Computed values

Al$_{2}$La (Fd$\bar{3}$m), anti-site disordering, long-range order parameter S = 0.01, with 1 fully ordered and 0 fully disordered by GGA-PBEsol (remark: the lattice partly rebuilt itself on relaxing; a cell changed shape, which a film might not allow; not fully relaxed) => shortest La–La distance 2.98 angstrom, minimum La–Al nearest-neighbor distance 2.91 angstrom, shortest Al–Al distance 2.51 angstrom